First-principles data

Na₃Y₂AcS₆ (C2/m) by r²SCAN → electron occupation of the 4d subshell per yttrium atom 1.7, electron occupation of the 6d subshell per actinium atom 1.8, electron occupation of the 5f subshell per actinium atom 0.5, occupied Ac 5f band centre relative to the VBM -2.18 eV, electron occupation of the 3p subshell per sulfur atom 4.9, occupied S 3p band centre relative to the VBM -1.27 eV
C14H14Cl2CuN2O (P21) by r²SCAN+rVV10 → electron occupation of the 2p subshell per nitrogen atom 3.6, occupied N 2p band centre relative to the VBM -4.90 eV, electron occupation of the 1s subshell per hydrogen atom 0.6, occupied H 1s band centre relative to the VBM -5.75 eV, electron occupation of the 3d subshell per copper atom 9.3, occupied Cu 3d band centre relative to the VBM -2.07 eV
Ba3Zn4Si4 (Immm) by r²SCAN → electron occupation of the 5p subshell per barium atom 6.0, occupied Ba 5p band center relative to the Fermi level -13.53 eV, electron occupation of the 3d subshell per zinc atom 10, occupied Zn 3d band center relative to the Fermi level -7.53 eV, electron occupation of the 3p subshell per silicon atom 4.0, occupied Si 3p band center relative to the Fermi level -2.29 eV
AgInGa (F-43m) by r²SCAN → electron occupation of the 4d subshell per silver atom 9.7, occupied Ag 4d band center relative to the Fermi level -5.65 eV, electron occupation of the 5s subshell per indium atom 1.2, occupied In 5s band center relative to the Fermi level -5.42 eV, electron occupation of the 5p subshell per indium atom 1.9, occupied In 5p band center relative to the Fermi level -3.45 eV
K2Nb3Br9 (C2/m) by r²SCAN+rVV10 → electron occupation of the 3p subshell per potassium atom 6.0, occupied K 3p band centre relative to the VBM -13.64 eV, electron occupation of the 4d subshell per niobium atom 4.0, occupied Nb 4d band centre relative to the VBM -2.78 eV, electron occupation of the 4p subshell per bromine atom 5.4, occupied Br 4p band centre relative to the VBM -3.50 eV
YAg(IO₃)₄ (Cc) by r²SCAN+rVV10 → electron occupation of the 4d subshell per silver atom 9.9, occupied Ag 4d band centre relative to the VBM -1.13 eV, electron occupation of the 4d subshell per yttrium atom 1.1, occupied Y 4d band centre relative to the VBM -4.41 eV, electron occupation of the 5p subshell per iodine atom 2.1, occupied I 5p band centre relative to the VBM -6.11 eV
Sr₂GaBr (P2₁/m) by r²SCAN+rVV10 → electron occupation of the 4s subshell per gallium atom 1.4, occupied Ga 4s band center relative to the Fermi level -5.82 eV, electron occupation of the 4p subshell per gallium atom 3.2, occupied Ga 4p band center relative to the Fermi level -1.33 eV, electron occupation of the 4p subshell per bromine atom 5.7, occupied Br 4p band center relative to the Fermi level -6.22 eV
PdBe₄Al (F4̄3m) by r²SCAN → electron occupation of the 4d subshell per palladium atom 9.1, occupied Pd 4d band center relative to the Fermi level -4.99 eV, electron occupation of the 3p subshell per aluminum atom 1.7, occupied Al 3p band center relative to the Fermi level -5.43 eV
Fe₄ZnN (C2/c) by r²SCAN → electron occupation of the 3d subshell per iron atom 6.7, occupied Fe 3d band center relative to the Fermi level -2.90 eV, electron occupation of the 3d subshell per zinc atom 10, occupied Zn 3d band center relative to the Fermi level -7.60 eV, electron occupation of the 2p subshell per nitrogen atom 4.4, occupied N 2p band center relative to the Fermi level -6.78 eV
PdPt₂P (Cmcm) by r²SCAN → electron occupation of the 4d subshell per palladium atom 9.2, occupied Pd 4d band center relative to the Fermi level -3.00 eV, electron occupation of the 5d subshell per platinum atom 8.9, occupied Pt 5d band center relative to the Fermi level -3.88 eV, electron occupation of the 3p subshell per phosphorus atom 3.4, occupied P 3p band center relative to the Fermi level -6.45 eV
LaScPd₂ (R3̄m) by r²SCAN → electron occupation of the 4d subshell per palladium atom 9.3, occupied Pd 4d band center relative to the Fermi level -3.39 eV
Li₂CrO₄·2H₂O (P2₁2₁2₁) by r²SCAN → electron occupation of the 3d subshell per chromium atom 3.9, occupied Cr 3d band centre relative to the VBM -3.28 eV, electron occupation of the 2p subshell per oxygen atom 4.9, occupied O 2p band centre relative to the VBM -2.08 eV, electron occupation of the 1s subshell per hydrogen atom 0.4, occupied H 1s band centre relative to the VBM -6.24 eV
MgNbOsGa (F4̄3m) by r²SCAN → electron occupation of the 4p subshell per gallium atom 2.8, occupied Ga 4p band centre relative to the VBM -3.38 eV
Sc₂Te₃ (P2₁/m) by r²SCAN+rVV10 → electron occupation of the 3d subshell per scandium atom 1.7, occupied Sc 3d band centre relative to the VBM -2.36 eV, electron occupation of the 5s subshell per tellurium atom 1.8, occupied Te 5s band centre relative to the VBM -10.88 eV, electron occupation of the 5p subshell per tellurium atom 4.6, occupied Te 5p band centre relative to the VBM -2.45 eV
MgSnBr₄ (P2/m) by r²SCAN+rVV10 → electron occupation of the 5s subshell per tin atom 2.0, occupied Sn 5s band centre relative to the VBM -5.18 eV, electron occupation of the 5p subshell per tin atom 1.5, electron occupation of the 4p subshell per bromine atom 5.5, occupied Br 4p band centre relative to the VBM -2.76 eV
K2FeP2S6 (P21/c) by r²SCAN → electron occupation of the 3p subshell per potassium atom 6.0, occupied K 3p band centre relative to the VBM -13.88 eV, electron occupation of the 3d subshell per iron atom 6.3, occupied Fe 3d band centre relative to the VBM -2.90 eV, electron occupation of the 3p subshell per phosphorus atom 2.9, electron occupation of the 3p subshell per sulfur atom 4.7
Na₂PdIn₈ (P4/mmm) by r²SCAN → electron occupation of the 4d subshell per palladium atom 9.3, occupied Pd 4d band center relative to the Fermi level -3.55 eV, electron occupation of the 5s subshell per indium atom 1.2, occupied In 5s band center relative to the Fermi level -5.18 eV, electron occupation of the 5p subshell per indium atom 2.0, occupied In 5p band center relative to the Fermi level -3.08 eV
Zr₅O₂N₅ (Cm) by r²SCAN → electron occupation of the 4d subshell per zirconium atom 2.0, occupied Zr 4d band center relative to the Fermi level -4.73 eV, electron occupation of the 2p subshell per oxygen atom 4.9, occupied O 2p band center relative to the Fermi level -5.82 eV, electron occupation of the 2p subshell per nitrogen atom 4.1, occupied N 2p band center relative to the Fermi level -4.08 eV
BaCeAuSe₂S (Cmcm) by r²SCAN+rVV10 → electron occupation of the 5p subshell per barium atom 6.0, occupied Ba 5p band centre relative to the VBM -13.73 eV, electron occupation of the 5d subshell per cerium atom 1.9, electron occupation of the 4f subshell per cerium atom 1.3, occupied Ce 4f band centre relative to the VBM -0.25 eV, electron occupation of the 5d subshell per gold atom 9.6
Hg5CrO6 (C2/c) by r²SCAN+U → electron occupation of the 5d subshell per mercury atom 9.9, occupied Hg 5d band centre relative to the VBM -5.35 eV, electron occupation of the 3d subshell per chromium atom 3.9, occupied Cr 3d band centre relative to the VBM -3.94 eV, electron occupation of the 2p subshell per oxygen atom 4.9, occupied O 2p band centre relative to the VBM -2.60 eV
CsCaBiO3 (P21/m) by r²SCAN+rVV10 → electron occupation of the 2p subshell per oxygen atom 5.2, occupied O 2p band centre relative to the VBM -1.99 eV
fischesserite (Ag₃AuSe₂) by r²SCAN → electron occupation of the 4d subshell per silver atom 9.9, occupied Ag 4d band centre relative to the VBM -3.83 eV, electron occupation of the 5d subshell per gold atom 9.6, occupied Au 5d band centre relative to the VBM -3.96 eV, electron occupation of the 4p subshell per selenium atom 4.8, occupied Se 4p band centre relative to the VBM -3.17 eV
Ca₂PaPuN₄ (P2/m) by r²SCAN → electron occupation of the 5f subshell per plutonium atom 5.1, occupied Pu 5f band center relative to the Fermi level -1.08 eV, electron occupation of the 2p subshell per nitrogen atom 4.1, occupied N 2p band center relative to the Fermi level -3.28 eV
Ti2FeNi (P4/mmm) by r²SCAN → electron occupation of the 3d subshell per titanium atom 2.9, occupied Ti 3d band center relative to the Fermi level -2.26 eV, electron occupation of the 3d subshell per iron atom 6.9, occupied Fe 3d band center relative to the Fermi level -2.04 eV, electron occupation of the 3d subshell per nickel atom 8.8, occupied Ni 3d band center relative to the Fermi level -2.59 eV